Calculated properties

Sc₅Nb [Cmmm] was studied in r2SCAN, where its permittivity at 633 nm (ε1) equals -4.1 and its permittivity at 633 nm (ε2) equals 15. Sr₂(CN₂)Br₂ [C2/m] was studied in r2SCAN, where its mean electron effective mass equals 0.44 m_e. Within r²SCAN+U shifted to the HSE06 gap, ZnNi2AsO6 [P1] is found to have a refractive index at 589 nm (at 54° from b) of 2.26, a refractive index at 589 nm (at 15° from c) of 2.82 and a refractive index at 589 nm (at 16° from a) of 3.24. Ni12PtSb3 [P4/mmm] was studied in r2SCAN, where its states at the Fermi level per eV per atom of its element (Ni 3d) equals 0.95, its states at the Fermi level per eV per atom of its element (Pt 5d) equals 1.09, its states at the Fermi level per eV per atom of its element (Sb 5s) equals 0.023 and its states at the Fermi level per eV per atom of its element (Sb 5p) equals 0.22. K₂GaSbBr₆ [R3] was studied in r²SCAN+SOC, where its valence spin splitting equals 0.00 meV, its valence spin splitting coefficient α equals 0.32 eV Å, its conduction split off energy equals 0.45 eV, its conduction spin splitting equals 45 meV and its conduction spin splitting coefficient α equals 0.91 eV Å. Y₅Sb₄Te [I4/m] was studied in r²SCAN+rVV10, where its formation energy equals -1.48 eV/atom. Within r2SCAN, VPd₁₄Ga [P4/mmm] is found to have a magnetisation of 0.042 T and a spin polarisation at Fermi level of 29 %. La6P5S [C2/m] was studied in r²SCAN+rVV10, where its elastic constant (C11) equals 141 GPa, its elastic constant (C12) equals 42.6 GPa, its elastic constant (C13) equals 56.6 GPa, its elastic constant (C22) equals 141 GPa, its elastic constant (C23) equals 56.7 GPa and its elastic constant (C33) equals 127 GPa. Within r2SCAN, YTiIr₂ [Fm3̄m] is found to have a density of 12.4 g/cm³. EuB₂O₄ [Pbcn] was studied in r2SCAN, where its electrons per atom (filled shells, Eu 5d) equals 0.7, its band centre from the valence band top (filled shells, Eu 5d) equals -7.32 eV, its electrons per atom (filled shells, Eu 4f) equals 7.0, its band centre from the valence band top (filled shells, Eu 4f) equals -0.13 eV, its electrons per atom (filled shells, B 2p) equals 0.8 and its band centre from the valence band top (filled shells, B 2p) equals -8.91 eV. Zn₂Mn(PO₄)₂ [P2₁/c] was studied in r²SCAN+U, where its electrons per atom (filled shells, O 2p) equals 5.2 and its band centre from the valence band top (filled shells, O 2p) equals -4.20 eV. Within r²SCAN+rVV10, BaSr₂PbI₈ [P2/m] is found to have a mean Bader basin volume (Ba) of 29.6 Å³, a mean Bader basin volume (Sr) of 20.8 Å³, a mean Bader basin volume (Pb) of 27.0 Å³ and a mean Bader basin volume (I) of 56.9 Å³.